Calculated properties

When strontium indate (SrIn2O4) (Fd-3m, cubic) is calculated with r2SCAN+rVV10, the shear modulus is 29 GPa and the tensile modulus is 82 GPa.

When Tl2InNbTe4 (I-42m) is calculated with r2SCAN+rVV10, the shear modulus is 7 GPa and the tensile modulus is 20 GPa.

We ran r2SCAN meta-GGA on Ru3Ti3Ge2Si (P-62m, hexagonal) and found that its shear modulus is 95 GPa and its tensile modulus is 247 GPa.

When L12 InMg3 is calculated with r2SCAN meta-GGA, the shear modulus is 24 GPa and the tensile modulus is 60 GPa.

We ran r2SCAN meta-GGA on europium(II) metaborate (EuB2O4) (Fdd2, orthorhombic) and found that its shear modulus is 34 GPa and its tensile modulus is 89 GPa.

When FeAs2O6 (P-31m, trigonal) is calculated with r2SCAN+U, the shear modulus is 75 GPa and the tensile modulus is 196 GPa.

We ran DFT (PBE) on ZrBH (R-3m, rhombohedral) and found that its shear modulus is 119 GPa and its tensile modulus is 293 GPa.

When ScCe2B6C3 (P6/mmm, hexagonal) is calculated with r2SCAN meta-GGA, the shear modulus is 143 GPa and the tensile modulus is 337 GPa.

We ran r2SCAN meta-GGA on InPtLu (P-62m, hexagonal) (no spin) and found that its shear modulus is 36 GPa and its tensile modulus is 98 GPa.

When In5CoCe (P4/mmm, tetragonal) is calculated with r2SCAN meta-GGA, the shear modulus is 40.2 GPa and the tensile modulus is 100 GPa.

When UAu2Si2 (I4/mmm) is calculated with r2SCAN meta-GGA, the shear modulus is 49.8 GPa and the tensile modulus is 132 GPa.

When NiAsS (P213) (no spin) is calculated with r2SCAN meta-GGA, the shear modulus is 67 GPa and the tensile modulus is 168 GPa.